Task: estimate the r2SCAN meta-GGA result for a Zn atom (bonded to 4 O; to 5 O without the defect; 2.57 Å from the defect) at an O vacancy (charge +2; the missing O was bonded to 1 Ga and 3 Zn; nearest metals Ga at 2.3 Å, Zn at 2.6 Å, Zn at 3.1 Å, Zn at 3.5 Å and Ga at 3.6 Å) in reduced-density amorphous InGaZnO₄ (ρ = 5.53 g cm⁻³) (remark: not checked against measurements; a learned potential made the glass; without the cell's charged background, about 0.2 eV higher per unit of positive charge; with the core hole its sign may differ).
Answer: initial-state Zn 1s binding-energy shift (relative to its element's mean in the defect-free film) 0.30 eV and initial-state Zn 1s binding-energy shift (relative to the same atom without the defect) 0.16 eV